DFT results

## reaction Rh(CH2CHCH2)(CO)2* → Rh(CH2CHCH2)(CO)* + CO* on Si-terminated MnP-type RhSi(011) (axes b < a < c) precovered with 12.6 H per nm², 1.58 nm² surface supercell
r2SCAN+rVV10//rev-vdW-DF2 results
remark: the same calculation in rev-vdW-DF2 missed its lab check on clean surfaces' barriers; the surface itself rearranges; the layer rearranges into a higher form than its reference, and a lower one may exist; no saddle was found on the path; the clean surface's value is doubtful
energy of the proposed path's top less that on the clean surface, both relative to the gas: 2.05 eV

## the reaction MoO2(acac)2* → MoO(acac)2* + O* on Mo(321) precovered with 7.8 H per nm², 1.67 nm² cell, acac: acetylacetonate
RPBE//rev-vdW-DF2 results
remark: the barrier may be far too high, as the path may not begin at the reactant's lowest pose; the clean surface was searched harder than the layer; no saddle was found on the path
energy of the proposed path's top less that on the clean surface, both relative to the gas: 1.71 eV